Relaxed structures from a DFT study of a C vacancy near the interface of SiO2 on the polar faces of 4H-SiC (model 3)

They can include metastable forms and reference structures, such as a clean host or a free molecule. Learned potentials proposed many of the starting structures, and made any amorphous part.

A periodic cell (C90H8O62Si119), relaxed in r2SCAN:
279
Lattice="11.0972 0 0 -0.4268 11.089 0 -0.2774 0.1456 26.3739" pbc="T T T"
C 4.148 4.483 0.597
C 3.293 7.478 0.565
C 4.986 1.497 0.698
C 10.197 3.082 0.718
C 7.174 3.609 0.673
C 1.176 5.247 0.74
C 5.488 9.645 0.679
C 0.121 0.062 0.779
C 1.978 2.204 0.774
C 9.277 5.993 0.794
C 6.329 6.682 0.757
C 0.307 8.183 0.779
C 8.47 9.132 0.824
C 2.409 10.396 0.802
Si 9.914 1.309 1.13
Si 3.728 2.753 1.242
Si 8.852 4.234 1.317
Si 5.886 4.919 1.291
Si 2.891 5.742 1.25
Si 8.015 7.263 1.348
Si 5.023 7.927 1.294
Si 2.021 8.648 1.339
Si 4.161 10.862 1.267
Si 6.692 1.829 1.397
Si 0.767 3.536 1.353
Si -0.112 6.463 1.36
Si 10.223 9.48 1.41
Si 7.052 10.348 1.44
Si 1.677 0.546 1.627
C 9.685 1.266 3.096
C 3.719 2.76 3.172
C 0.745 3.504 3.234
C 8.848 4.232 3.209
C 5.864 4.965 3.186
C 2.886 5.725 3.168
C -0.104 6.459 3.245
C 8.01 7.222 3.232
C 5.006 7.933 3.193
C 2.033 8.662 3.237
C 4.155 10.881 3.196
C 6.69 2.013 3.263
C 10.168 9.428 3.282
C 7.138 10.149 3.293
C 1.616 0.54 3.412
Si 8.419 2.501 3.818
Si 5.425 3.256 3.839
Si 2.457 3.999 3.832
Si 7.573 5.473 3.831
Si 4.584 6.206 3.821
Si 6.279 0.287 3.892
Si 3.34 1.047 3.894
Si 0.292 1.787 3.868
Si 10.556 4.736 3.857
Si 1.607 6.94 3.859
Si 9.719 7.697 3.877
Si 6.712 8.423 3.862
Si 3.733 9.16 3.853
Si 0.762 9.881 3.937
Si 8.86 10.65 3.854
C 8.429 2.504 5.725
C 5.428 3.258 5.736
C 2.453 3.997 5.734
C 7.57 5.471 5.731
C 4.58 6.21 5.724
C 6.281 0.286 5.771
C 3.321 1.043 5.779
C 0.3 1.781 5.76
C 10.562 4.738 5.751
C 1.604 6.947 5.756
C 9.711 7.693 5.769
C 6.71 8.417 5.754
C 3.73 9.167 5.754
C 0.754 9.895 5.812
C 8.859 10.65 5.754
Si 1.597 0.55 6.396
Si 9.7 1.281 6.38
Si 6.712 2.02 6.355
Si 3.731 2.772 6.379
Si 0.745 3.509 6.375
Si 8.854 4.237 6.353
Si 5.858 4.982 6.355
Si 2.88 5.717 6.373
Si -0.104 6.462 6.386
Si 7.999 7.194 6.372
Si 5.004 7.929 6.374
Si 2.032 8.664 6.408
Si 10.133 9.414 6.407
Si 7.147 10.142 6.375
Si 4.155 10.886 6.396
C 6.712 2.017 8.238
C 8.861 4.243 8.238
C 5.854 4.984 8.242
C 1.592 0.552 8.294
C 9.706 1.277 8.258
C 3.722 2.769 8.259
C 0.75 3.507 8.269
C 2.873 5.721 8.267
C -0.1 6.471 8.279
C 8.005 7.197 8.257
C 4.998 7.928 8.264
C 2.024 8.67 8.299
C 10.134 9.417 8.301
C 7.149 10.135 8.263
C 4.149 10.886 8.274
Si 7.147 3.751 8.841
Si 10.977 0.054 8.931
Si 7.999 0.779 8.866
Si 4.993 1.533 8.877
Si 2.028 2.279 8.921
Si 10.136 2.999 8.877
Si 4.143 4.487 8.893
Si 1.171 5.234 8.913
Si 9.29 5.974 8.885
Si 6.299 6.709 8.875
Si 3.295 7.435 8.927
Si 0.318 8.192 8.947
Si 8.434 8.911 8.924
Si 5.434 9.652 8.889
Si 2.443 10.398 8.92
C 7.991 0.768 10.74
C 7.151 3.754 10.706
C 10.97 0.062 10.844
C 4.983 1.533 10.761
C 2.031 2.287 10.831
C 10.136 2.991 10.758
C 4.134 4.489 10.787
C 1.164 5.239 10.816
C 9.306 5.98 10.773
C 6.306 6.713 10.754
C 3.286 7.431 10.838
C 8.444 8.902 10.839
C 5.431 9.647 10.774
C 2.439 10.404 10.815
C 0.323 8.207 10.87
Si 6.71 2.02 11.289
Si 8.869 4.245 11.32
Si 5.863 4.984 11.316
Si 1.592 0.558 11.445
Si 9.655 1.291 11.432
Si 0.727 3.514 11.419
Si 8.012 7.157 11.444
Si 5.011 7.918 11.398
Si 7.143 10.136 11.392
Si 4.157 10.889 11.393
Si 3.748 2.778 11.472
Si 2.86 5.701 11.481
Si -0.098 6.476 11.471
Si 2.036 8.696 11.498
Si 10.137 9.436 11.521
C 6.704 2.001 13.1
C 8.895 4.257 13.144
C 5.844 4.99 13.133
C 1.593 0.592 13.329
C 0.697 3.522 13.302
C 5.016 7.885 13.273
C 7.127 10.113 13.267
C 4.175 10.886 13.275
C 9.601 1.303 13.359
C 2.854 5.68 13.444
C -0.074 6.49 13.395
C 8.015 7.113 13.375
C 2.068 8.725 13.435
C 3.78 2.785 13.453
C 10.142 9.463 13.487
Si 6.307 0.335 13.77
Si 3.348 1.028 13.92
Si 0.227 1.799 13.852
Si 8.271 2.656 13.869
Si 5.635 3.302 13.898
Si 10.502 4.763 13.901
Si 7.524 5.268 13.892
Si 4.622 6.144 13.872
Si 6.727 8.357 13.854
Si 2.377 3.918 14.05
Si 1.64 7 14.045
Si 9.704 7.687 14.027
Si 3.841 9.166 13.969
Si 8.764 10.665 14.004
Si 0.794 9.996 14.074
C 7.151 3.73 15.119
O 6.413 0.548 15.387
O 3.412 0.851 15.543
O 0.078 1.873 15.466
O 10.2 4.833 15.536
O 4.846 5.949 15.485
H 9.691 7.656 15.51
O 6.688 8.263 15.481
O 4.208 9.153 15.603
O 8.438 10.688 15.64
O 2.041 3.64 15.686
O 1.771 7.201 15.683
O 1.003 10.245 15.721
H 7.156 3.724 16.204
Si 7.083 11.11 16.449
Si 1.006 2.65 16.532
Si 5.53 8.758 16.502
Si 2.392 0.169 16.596
Si 10.509 4.888 17.122
Si 4.702 6.056 17.081
Si 1.863 6.76 17.238
O 1.696 1.445 17.345
O 6.282 9.962 17.29
O 7.866 1.234 17.437
O 0.003 3.435 17.531
O 0.581 5.886 17.515
O 3.169 5.862 17.498
O 5.186 7.548 17.518
O 5.52 4.885 17.811
O 2.731 10.53 17.804
O 9.328 5.49 18.061
O 1.844 7.858 18.427
Si 7.573 1.679 18.937
O 7.035 3.198 19.029
Si 5.728 4.131 19.222
O 10.521 7.673 19.427
Si 2.589 10.544 19.416
Si 9.643 6.293 19.465
O 4.463 3.208 19.639
O 6.49 0.698 19.66
O 8.978 1.583 19.739
Si 0.926 8.232 19.724
O 1.168 9.844 19.835
O 3.845 9.641 19.923
O 3.061 0.96 20.032
O 8.195 6.699 20.035
O 5.993 5.245 20.361
O 10.451 5.234 20.404
O 5.91 7.907 20.495
Si 3.825 2.2 20.748
Si 6.786 6.584 20.803
Si 4.795 8.951 21.034
O 1.38 7.642 21.177
Si 6.247 0.623 21.272
Si 9.033 1.709 21.339
O 4.995 1.553 21.669
O 2.879 3.047 21.736
O 9.419 3.201 21.758
Si 10.352 4.508 21.842
O 5.585 10.185 21.757
O 7.567 1.287 21.939
O 10.053 0.679 22.023
O 3.85 8.116 22.032
O 2.801 5.69 22.07
Si 2.5 7.27 22.288
O 7.104 6.436 22.388
O 0.683 4.163 22.49
Si 2.293 4.257 22.627
O 9.591 5.502 22.839
O 8.722 9.642 23.255
Si 8.222 6.017 23.471
Si 9.28 11.159 23.488
O 2.09 7.577 23.86
O 2.745 4.184 24.194
O -0.357 11.215 24.208
O 8.708 7.295 24.32
Si 8.085 8.749 24.443
O 7.453 2.47 24.476
O 5.294 3.94 24.645
O 7.65 5.011 24.57
O 6.483 8.623 24.559
O 4.163 6.359 24.748
O 4.032 9.112 24.68
Si 7.945 0.967 24.794
O 6.127 11.147 24.756
Si 3.258 7.708 25.035
Si 3.976 4.769 25.1
Si 6.818 3.773 25.18
Si 5.447 9.716 25.213
Si 0.817 0.44 25.584
O 1.372 2.006 25.729
O 1.736 10.573 25.74
O 8.566 9.489 25.794
H 4.764 1.64 25.976
H 9.965 3.302 25.997
H 0.837 5.367 26.016
H 6.078 6.837 26.037
H 9.036 6.153 26.08
H 0.019 8.336 26.055
O 8.532 1.038 26.322

A periodic cell (C90H8O62Si119, charge +1, net moment 1 μB), relaxed in r2SCAN:
279
Lattice="11.0972 0 0 -0.4268 11.089 0 -0.2774 0.1456 26.3739" pbc="T T T"
O 8.434 0.488 0.4
C 4.133 4.494 0.578
C 3.303 7.479 0.557
C 4.976 1.542 0.68
C 10.106 2.98 0.703
C 7.134 3.778 0.677
C 1.154 5.21 0.724
C 6.324 6.722 0.745
C 5.542 9.689 0.655
C 0.08 0.036 0.775
C 1.943 2.192 0.758
C 9.306 5.945 0.777
C 0.348 8.16 0.767
C 8.54 8.963 0.796
C 2.429 10.408 0.8
Si 3.69 2.776 1.234
Si 2.875 5.736 1.241
Si 9.87 1.237 1.265
Si 0.716 3.498 1.338
Si 8.844 4.23 1.326
Si 5.842 4.998 1.296
Si 8.043 7.185 1.331
Si 5.029 7.952 1.289
Si 2.046 8.651 1.338
Si 7.209 10.143 1.343
Si 4.191 10.901 1.267
Si 6.574 2.148 1.407
Si -0.098 6.448 1.354
Si 10.256 9.425 1.409
Si 1.665 0.54 1.624
C 9.7 1.271 3.152
C 3.711 2.775 3.16
C 0.734 3.505 3.22
C 8.85 4.24 3.208
C 5.853 4.996 3.184
C 2.884 5.737 3.156
C -0.097 6.462 3.235
C 8.021 7.225 3.212
C 5.013 7.959 3.178
C 2.045 8.672 3.231
C 7.178 10.202 3.194
C 4.167 10.902 3.179
C 6.692 2.057 3.251
C 10.181 9.425 3.273
C 1.618 0.547 3.406
Si 6.291 0.315 3.844
Si 8.424 2.522 3.836
Si 5.409 3.29 3.846
Si 2.449 4.013 3.825
Si 7.57 5.485 3.835
Si 4.58 6.23 3.823
Si 6.726 8.442 3.827
Si 3.741 9.181 3.849
Si 3.343 1.062 3.889
Si 0.309 1.798 3.891
Si 10.559 4.745 3.86
Si 1.612 6.951 3.857
Si 9.729 7.696 3.876
Si 0.774 9.887 3.938
Si 8.887 10.652 3.866
C 6.298 0.301 5.729
C 8.434 2.519 5.725
C 5.428 3.277 5.732
C 2.454 4.011 5.724
C 10.567 4.749 5.746
C 7.573 5.485 5.725
C 4.583 6.231 5.716
C 1.609 6.96 5.748
C 6.722 8.444 5.719
C 3.737 9.185 5.741
C 8.867 10.656 5.749
C 3.328 1.057 5.768
C 0.311 1.793 5.767
C 9.718 7.702 5.76
C 0.761 9.907 5.806
Si 6.716 2.034 6.349
Si 1.607 0.56 6.402
Si 9.708 1.292 6.383
Si 3.732 2.787 6.378
Si 0.751 3.523 6.382
Si 8.859 4.253 6.357
Si 5.859 5.001 6.356
Si 2.884 5.732 6.372
Si -0.096 6.473 6.387
Si 8.006 7.211 6.363
Si 5.012 7.949 6.364
Si 2.04 8.677 6.407
Si 10.143 9.421 6.409
Si 7.154 10.159 6.368
Si 4.168 10.903 6.383
C 6.717 2.028 8.226
C 8.867 4.256 8.233
C 5.859 4.998 8.235
C 8.01 7.213 8.244
C 5.009 7.944 8.25
C 1.601 0.563 8.291
C 9.713 1.288 8.253
C 3.727 2.782 8.252
C 0.757 3.52 8.267
C 2.88 5.733 8.26
C -0.092 6.483 8.273
C 2.034 8.683 8.292
C 10.142 9.428 8.295
C 7.155 10.149 8.25
C 4.16 10.9 8.259
Si 7.151 3.763 8.838
Si 10.986 0.065 8.932
Si 8.005 0.791 8.864
Si 5 1.545 8.874
Si 2.035 2.291 8.922
Si 10.142 3.012 8.876
Si 4.149 4.499 8.891
Si 1.178 5.247 8.913
Si 9.296 5.988 8.881
Si 6.306 6.723 8.871
Si 3.305 7.447 8.922
Si 0.327 8.204 8.946
Si 8.441 8.924 8.921
Si 5.443 9.666 8.885
Si 2.455 10.411 8.917
C 7.998 0.778 10.734
C 7.157 3.763 10.698
C 6.314 6.725 10.746
C 10.979 0.073 10.839
C 4.991 1.544 10.755
C 2.04 2.297 10.826
C 10.144 3.001 10.753
C 4.142 4.499 10.781
C 1.172 5.25 10.81
C 9.313 5.992 10.764
C 3.296 7.442 10.829
C 8.451 8.915 10.832
C 5.44 9.659 10.768
C 2.451 10.415 10.809
C 0.332 8.219 10.864
Si 6.718 2.03 11.289
Si 8.875 4.255 11.314
Si 5.871 4.995 11.311
Si 1.602 0.568 11.443
Si 9.662 1.301 11.431
Si 0.735 3.525 11.416
Si 8.019 7.169 11.441
Si 5.02 7.929 11.395
Si 7.15 10.147 11.394
Si 4.168 10.9 11.395
Si 3.756 2.789 11.471
Si 2.868 5.712 11.478
Si -0.091 6.487 11.467
Si 2.046 8.706 11.495
Si 10.145 9.447 11.519
C 6.713 2.01 13.098
C 8.902 4.267 13.135
C 5.854 4.999 13.126
C 1.603 0.6 13.323
C 0.705 3.53 13.295
C 5.025 7.894 13.267
C 7.136 10.123 13.268
C 4.188 10.896 13.277
C 9.61 1.312 13.356
C 3.789 2.794 13.449
C 2.862 5.689 13.437
C -0.066 6.499 13.387
C 8.024 7.123 13.367
C 2.077 8.734 13.429
C 10.15 9.473 13.481
Si 6.32 0.347 13.782
Si 0.236 1.807 13.847
Si 3.358 1.036 13.92
Si 8.281 2.667 13.865
Si 5.644 3.313 13.895
Si 10.509 4.771 13.891
Si 7.533 5.279 13.887
Si 4.629 6.152 13.866
Si 6.736 8.365 13.852
Si 2.385 3.926 14.046
Si 1.648 7.008 14.04
Si 9.712 7.696 14.022
Si 3.851 9.174 13.967
Si 8.774 10.674 14.007
Si 0.802 10.004 14.069
C 7.161 3.742 15.114
O 6.446 0.572 15.4
O 3.422 0.853 15.542
O 0.09 1.875 15.46
O 10.205 4.832 15.522
O 4.85 5.951 15.477
H 9.699 7.663 15.505
O 6.697 8.263 15.478
O 4.219 9.155 15.6
O 8.453 10.693 15.644
O 2.049 3.646 15.68
O 1.774 7.207 15.678
O 1.008 10.251 15.714
H 7.167 3.737 16.2
Si 1.016 2.653 16.527
Si 5.539 8.753 16.501
Si 7.104 11.11 16.466
Si 2.398 0.171 16.592
Si 10.51 4.885 17.107
Si 4.703 6.051 17.073
Si 1.862 6.758 17.231
O 1.707 1.449 17.342
O 6.287 9.958 17.29
O 7.905 1.193 17.5
O 0.008 3.436 17.522
O 0.576 5.889 17.504
O 3.169 5.863 17.491
O 5.196 7.539 17.515
O 5.511 4.866 17.796
O 2.726 10.517 17.8
O 9.317 5.483 18.034
O 1.839 7.849 18.427
Si 7.578 1.665 18.985
O 7.024 3.181 19.034
Si 5.713 4.113 19.207
Si 9.634 6.272 19.442
O 10.507 7.654 19.425
Si 2.576 10.528 19.41
O 4.454 3.185 19.631
O 6.499 0.688 19.721
Si 0.911 8.219 19.715
O 1.155 9.829 19.833
O 8.951 1.603 19.852
O 3.836 9.635 19.934
O 3.039 0.944 20.02
O 8.187 6.668 20.027
O 5.963 5.238 20.342
O 10.45 5.189 20.358
O 5.906 7.905 20.512
Si 3.8 2.182 20.732
Si 6.771 6.566 20.781
Si 4.782 8.943 21.044
O 1.36 7.63 21.173
Si 6.215 0.619 21.323
Si 8.952 1.776 21.447
O 4.944 1.536 21.687
O 2.849 3.035 21.712
O 9.319 3.285 21.838
Si 10.348 4.531 21.824
O 5.56 10.174 21.795
O 7.497 1.32 22.048
O 3.833 8.102 22.04
O 2.779 5.676 22.066
O 9.98 0.795 22.195
Si 2.48 7.255 22.276
O 7.091 6.395 22.371
O 0.662 4.136 22.487
Si 2.275 4.238 22.608
O 9.656 5.622 22.775
O 8.647 9.658 23.26
Si 8.243 5.987 23.413
Si 9.246 11.139 23.59
O 2.065 7.546 23.859
O 2.761 4.156 24.174
O -0.366 11.115 24.238
O 8.642 7.25 24.328
Si 8.038 8.705 24.414
O 7.755 4.876 24.457
O 6.437 8.605 24.537
O 5.327 3.938 24.637
O 4.165 6.351 24.733
O 3.978 9.107 24.684
O 6.049 11.126 24.724
O 7.529 2.383 24.82
Si 7.877 0.836 24.997
Si 3.233 7.682 25.021
Si 3.983 4.758 25.075
Si 6.838 3.796 25.206
Si 5.397 9.688 25.181
Si 0.808 0.42 25.588
O 1.335 1.995 25.713
O 1.737 10.579 25.747
O 8.563 9.415 25.769
H 4.76 1.691 25.96
H 9.891 3.194 25.982
H 0.82 5.348 25.998
H 6.063 6.854 26.025
H 0.054 8.323 26.043
H 9.06 6.104 26.062

A periodic cell (C90H8O62Si119, charge -4), relaxed in r2SCAN:
279
Lattice="11.0972 0 0 -0.4268 11.089 0 -0.2774 0.1456 26.3739" pbc="T T T"
C 8.452 8.959 0.435
Si 10.249 9.441 0.455
C 0.179 0.105 0.586
C 7.117 3.71 0.632
C 4.116 4.519 0.606
C 3.314 7.499 0.553
C 0.419 8.094 0.604
C 5.57 9.766 0.63
C 4.94 1.566 0.685
C 10.062 2.895 0.726
C 1.143 5.193 0.733
C 6.326 6.72 0.727
C 1.983 2.232 0.798
C 9.297 5.95 0.764
C 2.462 10.424 0.788
Si 8.048 7.283 1.248
Si 5.078 8.015 1.249
Si 7.419 10.478 1.239
Si 9.798 1.044 1.293
Si 6.694 1.904 1.281
Si 3.708 2.791 1.273
Si 0.681 3.463 1.337
Si 8.834 4.202 1.284
Si 5.864 4.988 1.275
Si 2.863 5.757 1.25
Si -0.105 6.457 1.334
Si 2.041 8.675 1.304
Si 4.217 10.913 1.258
Si 1.657 0.531 1.575
C 5.039 7.984 3.149
C 9.773 1.29 3.219
C 6.732 2.054 3.201
C 3.744 2.794 3.179
C 0.755 3.519 3.223
C 8.862 4.248 3.182
C 5.878 5.003 3.163
C 2.901 5.757 3.156
C -0.082 6.48 3.213
C 8.04 7.25 3.158
C 2.059 8.689 3.199
C 10.19 9.44 3.218
C 7.223 10.224 3.156
C 4.196 10.918 3.175
C 1.635 0.561 3.369
Si 6.346 0.321 3.802
Si 8.461 2.513 3.804
Si 5.464 3.282 3.811
Si 2.469 4.028 3.813
Si 10.572 4.761 3.83
Si 7.601 5.515 3.785
Si 4.611 6.253 3.786
Si 1.621 6.976 3.829
Si 9.752 7.767 3.798
Si 6.77 8.491 3.762
Si 3.76 9.199 3.812
Si 8.943 10.64 3.813
Si 3.362 1.065 3.861
Si 0.334 1.806 3.89
Si 0.735 9.89 3.859
C 6.326 0.317 5.71
C 8.459 2.533 5.714
C 5.462 3.288 5.713
C 2.48 4.027 5.719
C 10.59 4.759 5.73
C 7.599 5.501 5.696
C 4.611 6.244 5.694
C 1.631 6.974 5.732
C 9.741 7.708 5.728
C 6.751 8.46 5.685
C 3.762 9.194 5.718
C 8.894 10.67 5.74
C 3.355 1.069 5.751
C 0.355 1.807 5.773
C 0.793 9.923 5.769
Si 6.747 2.045 6.328
Si 8.88 4.264 6.332
Si 5.891 5.012 6.328
Si 8.036 7.227 6.328
Si 5.047 7.965 6.33
Si 7.188 10.176 6.33
Si 1.638 0.564 6.377
Si 9.738 1.299 6.356
Si 3.764 2.8 6.354
Si 0.775 3.533 6.37
Si 2.911 5.749 6.351
Si -0.083 6.49 6.358
Si 2.061 8.697 6.372
Si 10.172 9.434 6.357
Si 4.2 10.914 6.351
C 9.745 1.306 8.24
C 6.744 2.044 8.217
C 3.757 2.796 8.241
C 8.891 4.269 8.219
C 5.89 5.008 8.218
C 8.037 7.224 8.225
C 5.04 7.952 8.23
C 7.178 10.164 8.219
C 4.188 10.908 8.24
C 1.635 0.571 8.276
C 0.782 3.534 8.264
C 2.913 5.743 8.251
C -0.066 6.492 8.258
C 2.063 8.691 8.272
C 10.181 9.439 8.258
Si 8.036 0.802 8.837
Si 7.182 3.781 8.839
Si -0.082 0.075 8.904
Si 5.028 1.553 8.855
Si 2.063 2.3 8.906
Si 10.162 3.03 8.877
Si 4.189 4.512 8.892
Si 1.206 5.26 8.902
Si 9.321 5.994 8.875
Si 6.335 6.728 8.863
Si 3.336 7.459 8.903
Si 0.353 8.214 8.921
Si 8.475 8.949 8.875
Si 5.475 9.674 8.861
Si 2.484 10.416 8.897
C 8.03 0.792 10.703
C 5.015 1.544 10.736
C 7.187 3.777 10.706
C 6.341 6.722 10.741
C -0.084 0.086 10.813
C 2.07 2.304 10.813
C 10.161 3.025 10.764
C 4.188 4.509 10.794
C 1.203 5.259 10.803
C 9.338 5.992 10.761
C 3.326 7.448 10.819
C 0.359 8.224 10.849
C 8.488 8.95 10.756
C 5.471 9.661 10.75
C 2.48 10.415 10.797
Si 6.748 2.038 11.265
Si 1.63 0.573 11.422
Si 9.692 1.312 11.416
Si 0.76 3.532 11.408
Si 8.88 4.273 11.397
Si 5.928 4.997 11.393
Si 8.056 7.211 11.41
Si 5.058 7.924 11.387
Si 7.193 10.161 11.356
Si 4.2 10.899 11.377
Si 3.788 2.793 11.467
Si 2.902 5.713 11.472
Si -0.075 6.49 11.459
Si 2.072 8.703 11.482
Si 10.164 9.458 11.489
C 6.735 1.99 13.053
C 8.901 4.262 13.229
C 5.911 4.972 13.215
C 8.078 7.232 13.225
C 7.169 10.146 13.23
C 1.634 0.592 13.311
C 9.643 1.305 13.329
C 0.74 3.529 13.29
C 5.059 7.886 13.265
C 4.212 10.88 13.264
C 3.812 2.775 13.432
C 2.887 5.686 13.431
C -0.049 6.498 13.378
C 2.104 8.718 13.436
C 10.187 9.483 13.465
Si 6.351 0.343 13.751
Si 0.257 1.804 13.816
Si 6.801 8.374 13.779
Si 3.387 1.029 13.894
Si 8.261 2.64 13.911
Si 5.71 3.262 13.945
Si 10.525 4.767 13.891
Si 4.675 6.128 13.87
Si 2.423 3.913 14.021
Si 1.658 6.985 14.032
Si 9.696 7.7 13.959
Si 3.888 9.155 13.958
Si 0.823 9.998 14.042
Si 8.804 10.684 13.972
Si 7.579 5.328 14.239
C 7.102 3.353 15.208
O 6.418 0.441 15.392
O 0.136 1.853 15.443
H 9.659 7.646 15.447
O 6.756 8.339 15.418
O 3.447 0.833 15.53
O 4.745 5.928 15.507
O 10.405 4.811 15.552
O 4.238 9.116 15.612
O 8.486 10.731 15.632
O 2.103 3.625 15.682
O 1.763 7.137 15.699
O 1.034 10.232 15.71
H 7.168 3.567 16.262
Si 7.121 11.091 16.448
Si 1.058 2.634 16.5
Si 5.604 8.743 16.459
Si 2.423 0.155 16.568
Si 10.595 4.843 17.133
Si 4.754 6.046 17.09
O 1.74 1.429 17.335
Si 1.891 6.74 17.254
O 6.335 9.93 17.309
O 0.062 3.377 17.548
O 5.319 7.517 17.488
O 7.895 1.131 17.57
O 0.668 5.809 17.629
O 3.236 5.936 17.609
O 2.734 10.528 17.817
O 5.525 4.845 17.86
O 9.387 5.406 18.069
O 1.798 7.885 18.409
Si 7.593 1.611 19.05
O 7.044 3.128 19.119
Si 5.742 4.093 19.263
Si 2.558 10.511 19.418
Si 9.616 6.192 19.484
O 10.517 7.562 19.484
O 4.485 3.159 19.713
Si 0.899 8.204 19.723
O 6.525 0.652 19.836
O 1.123 9.829 19.832
O 3.789 9.577 19.936
O 8.926 1.468 19.968
O 8.153 6.664 19.957
O 3.086 0.908 20.093
O 6.005 5.2 20.414
O 5.875 7.87 20.436
O 10.272 5.079 20.487
Si 3.818 2.166 20.814
Si 6.783 6.576 20.792
Si 4.743 8.859 21.023
O 1.362 7.644 21.181
Si 6.18 0.516 21.399
Si 9.138 1.479 21.558
O 4.993 1.531 21.767
O 2.852 3.008 21.785
O 5.485 10.086 21.802
O 9.421 2.996 21.989
Si 10.242 4.403 21.959
O 2.699 5.64 22.049
O 3.837 7.992 22.01
O 10.049 0.336 22.119
O 7.533 1.092 22.277
Si 2.451 7.223 22.306
O 7.13 6.529 22.362
O 0.619 4.1 22.514
Si 2.222 4.221 22.662
O 9.498 5.434 22.921
O 8.286 9.797 23.408
Si 8.18 6.142 23.532
Si 9.578 10.823 23.756
O 2.043 7.573 23.855
O 0.426 0.4 23.997
Si 7.491 1.047 24.076
O 2.647 4.217 24.22
O 7.17 2.552 24.409
O 8.712 7.379 24.37
O 9.021 0.892 24.507
O 7.508 5.106 24.543
O 5.843 11.172 24.458
O 5.173 3.991 24.615
O 4.009 9.087 24.621
O 4.097 6.365 24.71
O 6.515 8.66 24.695
Si 8.185 8.868 24.837
Si 3.228 7.72 25.043
O 9.858 9.605 25.014
Si 3.882 4.801 25.131
Si 6.689 3.881 25.179
Si 5.408 9.716 25.185
Si 0.99 0.618 25.479
O 1.524 2.165 25.705
O 1.864 10.692 25.713
H 0.369 7.992 25.931
H 4.687 1.689 25.963
H 9.833 3.059 26.001
H 0.815 5.335 26.007
H 6.065 6.873 26.007
H 9.092 6.112 26.052
